* Sm2SbN (P4/nmm): DFT-r2SCAN (remark: 4f moments left out) net moment 0.0 μB/atom
* Sb3 Sr1 (#221): r²SCAN+rVV10 net moment 0.0 μB/atom
* Cd2 Pd1 Sr1 (#63): DFT-r2SCAN density 7.22 g/cm³, energy above competing phases -23 meV/atom, cohesive energy 2.53 eV/atom, states at Fermi level 0.55 per eV per atom
* Mg2 Pd1 Rh1 (#225): DFT-r2SCAN energy of formation -0.6 eV/atom